First-principles data

AgY₂Ge₂ (space group P4/mbm, no. 127)
functional: PET-OMAD-S (machine-learned potential)
volume: 20.9 Å^3/atom

Sr₂HfTiO₆ (space group P4/m, no. 83), +1.5% biaxial strain parallel to (001)
functional: MACE-MPA-0 (machine-learned potential)
volume: 13.4 Å^3/atom

CdZnS₂ (space group P3m1, no. 156), +1.2% biaxial strain parallel to (0001)
functional: DFT-PBE
volume: 23.3 Å^3/atom

MoPBr (space group P-6m2), at 1.5 GPa
functional: PBE+D3(BJ)
volume: 17.5 Å^3/atom